DFT results

crystal  symmetry  method  result
Ru3RhAl4  Cmmm  r2SCAN  resistivity at 300 K 8.5 μΩ cm
Zn₂La₃  I4/mmm, no. 139  HSE06  formation energy -0.28 eV per atom